When the etch step *In + *OH + HF(g) + HF(g) → *In-F + HF(g) + H2O(g) (HF turning OH into H2O, with a second HF as the proton's relay) on bixbyite In₂O₃(111) hydroxylated with 3.4 bridging OH nm⁻² (lateral cell size: 1.78 nm²) is calculated with r2SCAN+rVV10 (remark: the saddle covers only a later part of the step; the saddle may be that of another motion), the O-In distance at the transition state (a bond that the reaction breaks, longer of two) is 4.22 Å and the lower bound on the transition state's imaginary frequency is 249 cm-1.